Simulation summary

[transition-state theory on HSE06-D3(BJ)//r2SCAN+rVV10] hydroxylated monoclinic HfO2(-111), with 2.3 terminal OH and 2.3 bridging OH per nm², reaction O-H* + Ru(dmbd)(CO)3 → O-Ru(CO)3(dmbd·H)* (Ru(dmbd)(CO)3 = tricarbonyl(2,3-dimethylbutadiene)ruthenium), 1.31 nm² cell, gas at 10 Pa (remark: r2SCAN+rVV10 missed its lab check on sticking probabilities; a lower path may exist; with estimated vibrations): decadic logarithm of the rate coefficient in s⁻¹ for reaction out of the adsorbed state at 250 °C = -5.7
[transition-state theory on rev-vdW-DF2//r2SCAN+rVV10] clean TiN(100) surface, reaction Ru(EtCp)(NC4H4) → Ru(EtCp)* + NC4H4* (Ru(EtCp)(NC4H4) = (ethylcyclopentadienyl)(pyrrolyl)ruthenium) at a full inhibitor layer of butanethiol (bound by BuSH → C4H9S* + ½ H2; 5.6 per nm²), cell footprint 1.78 nm², gas pressure set to 10 Pa (remark: not checked against measurements; from a constrained structure, not a true saddle; its electronic state is in doubt; the inhibitors move aside, over an unknown barrier; the reference layer relaxed to a lower form; with estimated vibrations): decadic logarithm of the rate coefficient in s⁻¹ for reaction out of the adsorbed state at 250 °C = -55.5
[transition-state theory on ωB97M-V//r2SCAN+rVV10] non-crystalline SiO2 with 4.1 surface OH groups per square nanometer, reaction [C6H5O]* + HfCl4 → Cl* + [C6H5O]HfCl3 at a full inhibitor layer of phenol (bound by phenol + OH* → C6H5O* + H2O; 4.1 per nm²), less one molecule per cell,, cell footprint 1.45 nm², gas pressure set to 10 Pa (remark: not checked against measurements; an unconfirmed saddle; one patch of a glass that a learned potential made; the slab has a lower form; with estimated vibrations): decadic logarithm of the rate coefficient in s⁻¹ for reaction out of the adsorbed state at 250 °C = 0.0
[transition-state theory on optB88-vdW//r2SCAN+rVV10] bare W(110), reaction Hf(NMe2)4 → Hf(NMe2)3* + NMe2* (Hf(NMe2)4 = tetrakis(dimethylamido)hafnium) at a full inhibitor layer of (tert-butyl)(dimethylamino)dimethylsilane (bound by SiMe2(tBu)(NMe2) → SiC8H20N* + ½ H2; 2.0 per nm²), 1.48 nm² cell, gas at 10 Pa (remark: not checked against measurements; a higher saddle may lie on the way; the inhibitors move aside, over an unknown barrier; with estimated vibrations): decadic logarithm of the rate coefficient in s⁻¹ for reaction out of the adsorbed state at 250 °C = -24.1
[transition-state theory on rev-vdW-DF2//r2SCAN+rVV10] clean Cu(111), reaction Ru(EtCp)2 → Ru(EtCp)* + EtCp* (Ru(EtCp)2 = bis(ethylcyclopentadienyl)ruthenium) at a full inhibitor layer of octylphosphonic acid (bound by OctPO3H2 → PC8H18O3* + ½ H2; 5.4 per nm²), less one molecule per cell,, cell footprint 1.48 nm², gas pressure set to 10 Pa (remark: not checked against measurements; a surface atom is drawn up, over an unknown barrier; an inhibitor lifts off the surface, over an unknown barrier; from a constrained structure, not a true saddle; includes a rearrangement of the surface; the inhibitors move aside, over an unknown barrier; the reference layer relaxed to a lower form; with estimated vibrations): decadic logarithm of the rate coefficient in s⁻¹ for reaction out of the adsorbed state at 250 °C = -30.3